## HfZrO4 (space group Pc), Mg on Hf's site next to Sr on Hf's site, polar orthorhombic phase, Hf and Zr in alternate (001) planes, charge -1, spin 1/2, about C1 symmetry, nucleus: Sr with 7 O at 2.32 to 2.49 Å, part of the defect, 3.2 Å from the atom with the most spin
DD-PBE0 on HSE06 geometries results
remark: this charge is never the stable one
Voronoi spin population of the atom: 0.010 electrons

## 4H-SiC, defect pair of Sc on the Si site and B on the C site, 4H polytype, charge -1, spin 1/2, on the hexagonal site of C and the quasi-cubic site of Si, about Cs symmetry, nucleus: C with 4 Si at 1.87 to 1.89 Å, 2.97 Å from the atom with the most spin, mean of 2 alike
r2SCAN on HSE06 geometries results
Voronoi spin population of the atom: 0.015 electrons